Calculated properties

* HfGeS3(0001) slab (R3c): r2SCAN+rVV10 (remark: may be polar) surface energy 0.44 J/m^2